First-principles data

| compound | system | theory | remark | result |
|---|---|---|---|---|
| isolated Co⁰–I⁰ atom pair | lowest electronic state found, spin-unrestricted | scalar-relativistic CCSD(T) | unlike r2SCAN's | excess of α over β electrons at an interatomic distance of 1.2 Å 0.00 |
| Ia-3 phase of In$_{2}$O$_{3}$ with niobium incorporated at 3.12% of its indium sites (9.5×10²⁰ dopants per cm³) | periodic array of neutral dopants, site beside 6 O, at the undoped r2SCAN lattice, site symmetry 2, no spin-orbit coupling | LAK on r²SCAN geometries | not checked against measurements; another form is close in energy, and other methods may prefer it | energy shift of the top of the valence band on doping, with the cores of the host atoms lined up -0.077 eV; band-unfolding weight of the VBM state 89 %; niobium character of the valence band edge 0.0 %; conduction-band shift ΔE$_{c}$ relative to the undoped crystal, aligned at the host cores 0.014 eV; conduction-band-edge spectral weight after doping 98 %; CBM weight on Nb 0.5 % |
| atomic H adsorbed on Si-terminated tetragonal MoSi2(112) | - | rev-vdW-DF2 | - | shortest H-Si distance (adsorbate H, surface Si) 1.51 angstrom |
| ZrO$_{2}$ in the tetragonal P42/nmc phase with 6.25% titanium substitution on the cation sublattice | clamped to the polar phase's (001) plane at -3% biaxial strain, in its own lowest orientation, one quasi-random Zr30Ti2O64 cell | r²SCAN+rVV10 | this method missed its lab check | total energy difference with respect to the Pca2_1 ferroelectric film -13.1 meV per formula unit |